Compound; Symmetry; Case; Functional; Remark; Result
orthorhombic LiBiI4; Imma, orthorhombic; under biaxial strain of -0.5% in the (001) plane; PBE+D3(BJ); doubtful; m_h* (harmonic average over directions) 0.813 m_0
SnF4; I4/mmm; at 2 GPa; PBE+D3(BJ); doubtful; m_h* (harmonic average over directions) 3.187 m_0
AlB3As4; P-43m; -4.5% biaxial strain in the (001) plane, other dimensions held; DFT-LDA; -; m_h* (harmonic average over directions) 0.237 m_0
triclinic TaNbO5; P1, triclinic; -; GGA-PBEsol; -; m_h* (harmonic average over directions) 2.034 m_0
InYAl4N6; Cm; -; DFT-LDA; doubtful; m_h* (harmonic average over directions) 1.743 m_0
orthorhombic Tl2InCl3; Cmmm, orthorhombic; -; WC; -; m_h* (harmonic average over directions) 0.361 m_0
rhombohedral Sr2HgB2O6; R-3m, rhombohedral; -; GGA-PBEsol; doubtful; m_h* (harmonic average over directions) 1.249 m_0
trigonal calcium nitride fluoride; P-3m1, trigonal; -; DFT-LDA; doubtful; m_h* (harmonic average over directions) 4.044 m_0
zinc-blende GeC; F-43m; +1% biaxial strain in the (001) plane; GGA-PBEsol; -; "m_h* (harmonic average over directions) 0.361 m_0; total energy per atom referenced to zero strain 2.546 meV/atom; mean in-plane normal stress in the tension-positive convention 3.489 GPa"
trigonal Zn4S3Se; P3m1, trigonal; uniaxial strain ε = +1% along [0001]; DFT-LDA; -; "m_h* (harmonic average over directions) 0.354 m_0; total energy per atom referenced to zero strain 0.567 meV/atom; longitudinal stress in uniaxial tension (+) or compression (−) 1.262 GPa"
WMoS4; Cm; -3.6% biaxial strain in the (100) plane; GGA-PBE; -; m_h* (harmonic average over directions) 0.913 m_0
rock-salt SrS; Fm-3m; +3% uniaxial strain along [001]; PBEsol+D3(BJ); -; "m_h* (harmonic average over directions) 0.494 m_0; total energy per atom referenced to zero strain 8.745 meV/atom; longitudinal stress in uniaxial tension (+) or compression (−) 3.428 GPa"